First-principles data

According to ωB97M-V//ωB97X-D3(BJ), gaseous IrMe(CO)2 (name: dicarbonyl(methyl)iridium) has a ground-state spin multiplicity (2S + 1) of 1.
According to ωB97M-V//ωB97X-D3(BJ), gaseous W(CO)4(N2)⁺ (cation of: tetracarbonyl(dinitrogen)tungsten) has a ground-state spin multiplicity (2S + 1) of 2.
At the ωB97M-V//ωB97X-D3(BJ) level, gaseous SnCl2(OiPr)⁺ (cation of: dichloro(isopropoxo)tin) (remark: the ion is at best metastable) shows a ground-state spin multiplicity (2S + 1) of 1.
According to ωB97M-V//ωB97X-D3(BJ), gaseous MgH⁻ (anion of: magnesium monohydride) has a ground-state spin multiplicity (2S + 1) of 1.
According to ωB97M-V//ωB97X-D3(BJ), gaseous Ru(NH2)2(tmm)(CO)2 (tmm: trimethylenemethane) (remark: a species has a lower, rearranged form) has a spin multiplicity of the ground state of 3.
At the ωB97M-V//PBE0-D3(BJ) level, gaseous MoO2I shows a ground-state multiplicity of 2.
At the ωB97M-V//PBE0-D3(BJ) level, gaseous Cu(OAc)2 shows a ground-state multiplicity of 2.
According to ωB97M-V//ωB97X-D3(BJ), gaseous PtO(CH3)2(cod) (cod: 1,5-cyclooctadiene) (remark: a species has a lower, rearranged form) has a spin multiplicity of the ground state of 1.